crystal  symmetry  system  method  remark  result
IrCo5(10-10) surface  #189  3.8 Å film  PBEsol  -  magnetic moment 1.6 μB/atom
YAlGe  #139  Vac_Y×, 30-atom cell  mTASK  -  density of states within about 0.4 eV of the Fermi level 0.306 states/eV per atom
In2Se5  #87  -  PET-MAD-S 1.6 (machine-learned potential)  without LO-TO splitting  highest zone-center phonon 238 cm-1
Zr4MnRh3  P4/mmm  (110) surface, 11.4 Å film  HSE06  -  magnetic moment 0.3 μB/atom
La5AgIn4(1 0 1) surface  #123  10.9 Å film  HSE06  -  calculated band gap 0.0 eV
NaAlI4(1 0 0) surface  #82  14.3 Å film  HSE06  -  calculated smallest direct gap 4.865 eV
Cd4Hg3Se3Te4  #8  Vac_Cd× (site 3 of 4), 42-atom cell, from the pure elements  PBEsol  doubtful: it relaxed to a cell whose proportions differ from the given one's by over 8%  formation energy 2.8 eV
GeBi2Te4  #166  Na_Ge, 1 in 4  LDA  doubtful: it includes the strain energy of another functional's geometry  substitution energy -1.1 eV
SrLaRu2Ge2  P4mm  -  HISS  -  density of states within about 0.4 eV of the Fermi level 0.493 states/eV per atom
IrCoSi  #129  Ag_Ir, 1 in 8  PBEsol  -  density of states within about 0.4 eV of the Fermi level 1.026 states/eV per atom
Tl2Cu2SnSe4  #42  Vac_Se× (site 1 of 2), 36-atom cell, from the pure elements  HSE06  doubtful: it includes the strain energy of another functional's geometry  formation energy 1.0 eV
ordered Ti3Mo0.5W0.5Si4  #65  -  MACE-MPA-0 (machine-learned potential)  -  formation energy -0.4 eV/atom
TiRuAgAl  I-4m2  -  BEEF-vdW  -  density of states within about 0.2 eV of the Fermi level 0.788 states/eV per atom; mean Fermi velocity 3.095 10⁵ m/s
Mg2Cd4Zn2PTe7  #160  middle pair  HSE06  -  calculated widest gap near the Fermi level 1.773 eV; calculated gap between filled and empty levels 0.000 eV
ordered Ga0.5Al0.5P  #156  Vac_Al×, 36-atom cell  PBEsol+D3  doubtful: the moment doesn't fit the electron count, so bands are partly filled on this k-mesh  net spin moment of the cell 1.2 μB; largest spin moment on one atom 0.216 μB
ordered SnS1.5Se0.5  #12  freestanding sheet, 2 layers  rev-vdW-DF2  -  ionization potential 6.4 eV
ordered Mg0.25Hg0.75Se0.5Te0.5  #35  -  AM05  -  calculated gap between filled and empty levels 0.041 eV
ordered Cd0.2Hg0.8Te  #82  Sb_Te (next to 4 Hg), 1 in 15  PET-OMat-S (machine-learned potential)  -  substitution energy 0.8 eV
TiNbGaC  #186  Al_Ga, 25% Al  v2-sregTM  -  density of states within about 0.4 eV of the Fermi level 0.339 states/eV per atom
AgZn4  C2/m  (001) surface, 11.0 Å film  r2SCAN+SOC  -  calculated band gap 0.0 eV
Y2Pd5Cu5  Pmmm  -  mBEEF  -  density of states within about 0.4 eV of the Fermi level 0.318 states/eV per atom
NaO2Cl(1 1 0) surface  #15  12.9 Å film  PBEsol  -  electron affinity 2.4 eV
MoReS4  Cm  sheet, 1 layer  rVV10  -  calculated band gap 0.3 eV
PbSn2Te3  Immm  neutral Pb-on-Sn antisite, 30-atom cell  HSE06  doubtful: the cells may differ in a second way, such as a distortion that only some of them made, so their differences needn't come from the stated change  calculated widest gap near the Fermi level 0.599 eV; calculated gap between filled and empty levels 0.599 eV